Calculated properties

Within DFT (r2SCAN), TaNi6Zn5 (Cmmm) is found to have an average Bader volume of Ta of 13.0 Å^3, an average Bader volume of Ni of 12.4 Å^3 and an average Bader volume of Zn of 11.4 Å^3.